First-principles data

NaTaSiO₅ in No. 15 by HSE06 hybrid DFT => computed Eg 5.49 eV
Mg₃Sn₂O₇ in No. 36 by HSE06 hybrid DFT => computed Eg 4.24 eV
Na3GdI3Br3 in Cm by HSE06 hybrid DFT => computed Eg 4.07 eV
Hg3BeS4 in I-42m by r²SCAN+rVV10 => computed Eg 0.78 eV
spinel cadmium aluminate by HSE06 with spin-orbit coupling => computed Eg 4.49 eV
PbHfS3 in Pnma by HSE06 hybrid DFT => computed Eg 2.01 eV
MnGa₂F₆ in No. 62 by HSE06 hybrid DFT => computed Eg 5.18 eV
Mg₂ZnTe₃ in No. 9 by HSE06 hybrid DFT => computed Eg 2.93 eV
Si2BAs in I-42d by evGW0 => computed Eg 0.80 eV
tetragonal Ruddlesden-Popper Sr3Hf2O7 in I4/mmm by r2SCAN meta-GGA => computed Eg 4.28 eV
Ca₅Ta₄O₁₅ in No. 165 by HSE06 hybrid DFT => computed Eg 4.93 eV
wurtz-stannite copper zinc silicon sulfide by DD-RSH-CAM with spin-orbit coupling => computed Eg 3.29 eV; vs measured: band gap = 2.94 eV (orthorhombic, wurtzite-derived)